DFT results

DFT-r2SCAN run on orthorhombic Be8 Ta3 Ti1 (Fmmm) finished: density = 8.067 g/cc, mean distance to the closest neighbouring atom = 2.259 Å, a = 5.918 Å, cell parameter along the b axis = 7.301 Å, lattice parameter c = 12.63 Å, Ti-site bond length averaged over the 12 nearest neighbours = 2.572 Å
DFT-PBEsol run on Cd2SnGeP4 (Fmm2) finished: density = 4.748 g/cc, mean distance to the closest neighbouring atom = 2.421 Å
DFT-r2SCAN run on rhombohedral Al1 La1 Se3 (R-3c) finished: density = 5.589 g/cc, mean distance to the closest neighbouring atom = 2.627 Å, a = 7.158 Å, lattice parameter c = 16.18 Å, Se-site bond length averaged over the 2 nearest neighbours = 2.545 Å
DFT-PBEsol run on orthorhombic Ca2 Gd1 Ir1 (Cmcm) finished: density = 6.290 g/cc, mean distance to the closest neighbouring atom = 2.837 Å, a = 3.922 Å, cell parameter along the b axis = 12.42 Å, lattice parameter c = 9.317 Å, Gd-site bond length averaged over the 2 nearest neighbours = 2.674 Å
DFT-PBEsol run on trigonal C6 Mn2 P6 Ru1 (P-31m) finished: density = 2.738 g/cc, mean distance to the closest neighbouring atom = 1.747 Å, a = 6.723 Å, lattice parameter c = 7.263 Å, average first-shell bond length around the P site = 1.616 Å
DFT-r2SCAN run on Sc4IrCu3 (I4/mmm), I4/mmm order with 42% unlike pairs finished: density = 6.939 g/cc, mean distance to the closest neighbouring atom = 2.785 Å, a = 4.554 Å, lattice parameter c = 25.97 Å
DFT-r2SCAN run on Ti3V3MoCo (Fmmm) finished: density = 6.521 g/cc, mean distance to the closest neighbouring atom = 2.425 Å, a = 9.457 Å, cell parameter along the b axis = 9.647 Å, lattice parameter c = 10.08 Å
rev-vdW-DF2 run on hexagonal ordered Mo0.5W0.5S2 (P-6m2) finished: density = 6.305 g/cc, mean distance to the closest neighbouring atom = 2.413 Å, a = 3.169 Å, lattice parameter c = 12.36 Å, W-site bond length averaged over the 6 nearest neighbours = 2.416 Å
DFT-PBEsol run on hexagonal Ag3 Ge1 La3 Si2 (P-62m) finished: density = 7.252 g/cc, mean distance to the closest neighbouring atom = 2.850 Å, a = 7.227 Å, lattice parameter c = 4.400 Å, La-site bond length averaged over the 15 nearest neighbours = 3.375 Å
DFT-r2SCAN run on orthorhombic Hf1 Li1 Sc1 Se4 (Imma) finished: density = 5.356 g/cc, mean distance to the closest neighbouring atom = 2.564 Å, a = 7.780 Å, cell parameter along the b axis = 7.861 Å, lattice parameter c = 11.08 Å, Li-site bond length averaged over the 4 nearest neighbours = 2.523 Å
DFT-r2SCAN run on tetragonal Nb4 Sn3 (I4/mmm) finished: density = 8.806 g/cc, mean distance to the closest neighbouring atom = 2.926 Å, a = 3.604 Å, lattice parameter c = 21.13 Å, Sn-site bond length averaged over the 10 nearest neighbours = 2.998 Å
DFT-r2SCAN run on tetragonal Cu3 Nb1 Se4 (I-42m) finished: density = 5.709 g/cc, mean distance to the closest neighbouring atom = 2.413 Å, a = 5.604 Å, lattice parameter c = 11.10 Å, Nb-site bond length averaged over the 4 nearest neighbours = 2.441 Å